Computed values

compound, case, method, rise of the Co (at 108.7 fs) [Å], rise of the Co (at 140.84 fs) [Å], rise of the Co (at 175.39 fs) [Å]
clean (0001) surface of cobalt, "recoil ejection of Co from the surface, kick along the outward normal to the Co atom, which has 9 Co-Co bonds to the surface and is outermost, 0.63 nm² cell at 0 K, one trajectory after a recoil of 6.708 eV", r2SCAN molecular dynamics, 3.52, 4.05, 4.53